DFT results

TiTa3Nb2 (Cmmm); r²SCAN; G-modulus: 43.0 GPa; E: 119 GPa; Poisson ratio: 0.38; density: 12 g/cm^3; bulk modulus under hydrostatic loading: 169 GPa; elastic anisotropy index Aᵁ: 0.03
Mg₃Mn₂O₈ (Cmce, No. 64); r2SCAN+U; G-modulus: 68.7 GPa; E: 174 GPa; Poisson ratio: 0.26; density: 3.68 g/cm^3; bulk modulus under hydrostatic loading: 121 GPa; elastic anisotropy index Aᵁ: 0.07
Ca₂LaPd (Cmcm, No. 63); r²SCAN; G-modulus: 13.9 GPa; E: 35.6 GPa; Poisson ratio: 0.28; density: 4.15 g/cm^3; bulk modulus under hydrostatic loading: 26.3 GPa; elastic anisotropy index Aᵁ: 0.50
NbMoB₂ (Amm2, No. 38); r²SCAN; G-modulus: 202 GPa; E: 494 GPa; Poisson ratio: 0.22; density: 8.07 g/cm^3; bulk modulus under hydrostatic loading: 297 GPa; elastic anisotropy index Aᵁ: 0.10